r2SCAN+rVV10//rev-vdW-DF2 run on reaction Rh(CH2CHCH2)(CO)2* → Rh(CH2CHCH)(CO)2* + H* on Si-terminated MnP-type RhSi(011) (axes b < a < c) precovered with 7.6 I per nm², simulation cell of 1.58 nm² in the surface plane (remark: the same calculation in rev-vdW-DF2 missed its lab check on clean surfaces' barriers; the layer rearranges into a higher form than its reference, and a lower one may exist; only an estimate, as no saddle converged) finished: saddle-point energy with respect to the gaseous reactant = 2.37 eV
rev-vdW-DF2 run on the reaction Ru(EtCp)2* → Ru(EtCp)* + (EtCp)* on Ru(10-15) precovered with 11.8 H per nm², 1.69 nm² cell (remark: this method missed its lab check on clean surfaces' barriers) finished: saddle-point energy with respect to the gaseous reactant = -1.27 eV, transition-state destabilization relative to the clean surface, both energies referenced to the gas (positive = less stable) = 1.75 eV
rev-vdW-DF2 run on dissociation of Ir(CH2CHCH2)3* into Ir(CH2CHCH2)2* and CH2CHCH2* on the Ir(111) surface precovered with CH2CHCH2 at 1.9 nm⁻², simulation cell of 1.61 nm² in the surface plane (remark: this method missed its lab check on clean surfaces' barriers; any barrier to entering the layer is left out) finished: saddle-point energy with respect to the gaseous reactant = -0.45 eV
r2SCAN+rVV10//rev-vdW-DF2 run on bond-breaking step BH3* → BH2* + H* on chlorine-precovered molybdenum (321), 7.2 Cl nm⁻², simulation cell of 1.11 nm² in the surface plane (remark: the same calculation in rev-vdW-DF2 missed its lab check on clean surfaces' barriers; the layer rearranges into a higher form than its reference, and a lower one may exist; any barrier to entering the layer is left out) finished: saddle-point energy with respect to the gaseous reactant = -2.60 eV
optB88-vdW//rev-vdW-DF2 run on reaction Ti(C6H6)2* → Ti(cyclo[CCHCHCHCHCH])(C6H6)* + H* on Si-terminated C54-TiSi2(111) precovered with 17.6 Ti per nm², simulation cell of 1.82 nm² in the surface plane (remark: the same calculation in rev-vdW-DF2 missed its lab check on clean surfaces' barriers; the surface itself rearranges) finished: saddle-point energy with respect to the gaseous reactant = -3.94 eV, transition-state destabilization relative to the clean surface, both energies referenced to the gas (positive = less stable) = -3.48 eV
RPBE//rev-vdW-DF2 run on the reaction Al(N(CH3)2)2(Cp)* → Al(N(CH3)2)2* + (Cp)* on Al-terminated NiAl(100) finished: saddle-point energy with respect to the gaseous reactant = -1.27 eV
RPBE//rev-vdW-DF2 run on the reaction Rh(acac)(CO)2* → Rh(CO)2* + acac* on Rh(211) precovered with 5.6 Al per nm², 1.78 nm² cell, acac: acetylacetonate (remark: the barrier may be too high, as the path starts above the reactants' lowest state; further bonds break past the saddle) finished: saddle-point energy with respect to the gaseous reactant = -1.69 eV
RPBE//rev-vdW-DF2 run on the reaction Si2H6* → SiH3SiH2* + H* on Ru/Si-terminated CsCl-type RuSi(110) precovered with 2.1 tmm per nm², 0.97 nm² cell, tmm: trimethylenemethane finished: saddle-point energy with respect to the gaseous reactant = -0.74 eV, transition-state destabilization relative to the clean surface, both energies referenced to the gas (positive = less stable) = 0.46 eV
r2SCAN+rVV10//rev-vdW-DF2 run on reaction AlH3(N(CH3)3)* → AlH3* + N(CH3)3* on Al/Sc-terminated Al3Sc(111) precovered with 2.5 Me-amd per nm², 2.03 nm² cell, Me-amd: N,N'-dimethylacetamidinate (remark: the same calculation in rev-vdW-DF2 missed its lab check on clean surfaces' barriers; the layer rearranges into a higher form than its reference, and a lower one may exist; only an estimate, as no saddle converged) finished: saddle-point energy with respect to the gaseous reactant = -0.51 eV
RPBE//rev-vdW-DF2 run on I atom transfer from adsorbed SiF3I to the Si-terminated Mo5Si3(110) surface, leaving SiF3* finished: saddle-point energy with respect to the gaseous reactant = 0.75 eV
r2SCAN+rVV10//rev-vdW-DF2 run on H transfer to the surface (SiHCl3* → SiCl3* + H*) on the Si-terminated TaSi2(10-12) slab with a preadsorbed Cl layer of 7.9 atoms nm⁻², simulation cell of 1.53 nm² in the surface plane (remark: the same calculation in rev-vdW-DF2 missed its lab check on clean surfaces' barriers; the surface itself rearranges; counts from the reactant's rearranged layer; the top may be too high, as its layer is in a higher form than the reactant's; may include a further rebuilding of the surface) finished: saddle-point energy with respect to the gaseous reactant = 1.49 eV
rev-vdW-DF2 run on the reaction Al(CH3)2Cl* → Al(CH3)Cl* + CH3* on Al-terminated γ-TiAl(110) precovered with 8.8 CH3 per nm², 1.37 nm² cell (remark: this method missed its lab check on clean surfaces' barriers; the layer has a lower arrangement that the search missed; the barrier may be too high, as the path starts above the reactants' lowest state; the saddle has no imaginary mode on a rigid slab; the surface itself rearranges; counts from the reactant's rearranged layer; the top may be too high, as its layer is in a higher form than the reactant's; the search may have missed a lower arrangement of the layer; may include a further rebuilding of the surface; the layer is metastable; any barrier to entering the layer is left out; DFT didn't follow the whole path) finished: saddle-point energy with respect to the gaseous reactant = 0.14 eV
optB88-vdW//rev-vdW-DF2 run on the reaction Ni(Me-amd)2* → Ni(CH3NC(CH3)NCH2)(Me-amd)* + H* on Ni/Si-terminated NiSi(111) precovered with 2.6 N(CH3)2 per nm², 1.54 nm² cell, Me-amd: N,N'-dimethylacetamidinate (remark: the same calculation in rev-vdW-DF2 missed its lab check on clean surfaces' barriers; the surface itself rearranges; the layer rearranges into a higher form than its reference, and a lower one may exist; only an estimate, as no saddle converged) finished: saddle-point energy with respect to the gaseous reactant = -1.89 eV, transition-state destabilization relative to the clean surface, both energies referenced to the gas (positive = less stable) = 1.65 eV
RPBE//rev-vdW-DF2 run on the reaction Si2Cl6* → 2 SiCl3* on Si-terminated CoSi2(111) precovered with 3.4 acac per nm², 1.49 nm² cell, acac: acetylacetonate (remark: the layer has a lower arrangement that the search missed; counts from the reactant's rearranged layer; the top may be too high, as its layer is in a higher form than the reactant's; the barrier may be too low, as DFT didn't follow the whole path) finished: saddle-point energy with respect to the gaseous reactant = 2.01 eV
optB88-vdW//rev-vdW-DF2 run on reaction Co(iPr-dad)2* → Co(CH3CH(CH3)NCHCNCH(CH3)CH3)(iPr-dad)* + H* on Co/Si-terminated CoSi(100) precovered with 3.8 I per nm², 1.56 nm² cell, iPr-dad: 1,4-diisopropyl-1,4-diazabutadiene (remark: the same calculation in rev-vdW-DF2 missed its lab check on clean surfaces' barriers; the search may have missed a lower arrangement of the layer; any barrier to entering the layer is left out) finished: saddle-point energy with respect to the gaseous reactant = -1.75 eV
rev-vdW-DF2 run on the reaction SiHCl3* → SiCl3* + H* on Si-terminated tetragonal MoSi2(112) precovered with 16.9 Si per nm², 1.24 nm² cell (remark: this method missed its lab check on clean surfaces' barriers; the layer has a lower arrangement that the search missed; the surface itself rearranges; counts from the reactant's rearranged layer) finished: saddle-point energy with respect to the gaseous reactant = -0.09 eV, transition-state destabilization relative to the clean surface, both energies referenced to the gas (positive = less stable) = -0.19 eV
optB88-vdW//rev-vdW-DF2 run on AlH(CH3)2* dissociation to Al(CH3)2* + H* on the (100) face of Al-terminated RuAl carrying 11.2 CO per nm², simulation cell of 1.07 nm² in the surface plane (remark: the same calculation in rev-vdW-DF2 missed its lab check on clean surfaces' barriers; the surface itself rearranges; the layer rearranges into a higher form than its reference, and a lower one may exist) finished: saddle-point energy with respect to the gaseous reactant = 1.49 eV
rev-vdW-DF2 run on WSi2(112) surface reaction WOCl4* → WCl4* + O* (tetragonal structure, Si-terminated slab, 12.1 at./nm² of preadsorbed O), simulation cell of 1.24 nm² in the surface plane (remark: this method missed its lab check on clean surfaces' barriers; the barrier may be far too high, as the path may not begin at the reactant's lowest pose; the surface itself rearranges; the layer rearranges into a higher form than its reference, and a lower one may exist; may include a further rebuilding of the surface) finished: saddle-point energy with respect to the gaseous reactant = 0.84 eV
RPBE//rev-vdW-DF2 run on reaction SiH3CH3* → CH3* + SiH3* on Si-terminated PtSi(011) (axes b < a < c) precovered with 5.1 F per nm², simulation cell of 1.58 nm² in the surface plane finished: saddle-point energy with respect to the gaseous reactant = 2.78 eV
RPBE//rev-vdW-DF2 run on the reaction AlH3(N(CH3)3)* → AlH3* + N(CH3)3* on Al-terminated Al3Ta(110) precovered with 5.7 I per nm², 1.4 nm² cell (remark: the surface itself rearranges; the layer rearranges into a higher form than its reference, and a lower one may exist; only an estimate, as no saddle converged) finished: saddle-point energy with respect to the gaseous reactant = 0.60 eV
rev-vdW-DF2 run on reaction Al(CH3)2(Cp)* → Al(CH3)2* + (Cp)* on Al-terminated Ni2Al3(10-11) (remark: this method missed its lab check) finished: saddle-point energy with respect to the gaseous reactant = -1.78 eV
r2SCAN+rVV10//rev-vdW-DF2 run on formation of Rh(CH2CHCH)(CO)2* and H* from Rh(CH2CHCH2)(CO)2* on the Al/Rh-terminated RhAl(110) slab with CH3CH(CH2)CH3 preadsorbed at a surface density of 2.0 nm⁻², simulation cell of 1.01 nm² in the surface plane (remark: the same calculation in rev-vdW-DF2 missed its lab check on clean surfaces' barriers; the barrier may be too high, as the path starts above the reactants' lowest state) finished: saddle-point energy with respect to the gaseous reactant = -2.57 eV, transition-state destabilization relative to the clean surface, both energies referenced to the gas (positive = less stable) = -0.34 eV
RPBE//rev-vdW-DF2 run on Si2Cl6(ad) → 2 SiCl3(ad) on Si-terminated Mo3Si(110), precovered with 8.9 Si per nm², simulation cell of 1.35 nm² in the surface plane (remark: the path may rise further; only an estimate, as no saddle converged) finished: saddle-point energy with respect to the gaseous reactant = 1.45 eV
RPBE//rev-vdW-DF2 run on reaction Cu(hfac)(cod)* → Cu(hfac)* + cod* on Al-terminated θ-CuAl2(001) precovered with 1.6 CH3CH(CH2)CH3 per nm², 1.83 nm² cell, cod: 1,5-cyclooctadiene, hfac: hexafluoroacetylacetonate (remark: the layer has a lower arrangement that the search missed; the saddle has no imaginary mode on a rigid slab; the surface itself rearranges; the layer rearranges into a lower form than its reference; further bonds break past the saddle) finished: saddle-point energy with respect to the gaseous reactant = 0.40 eV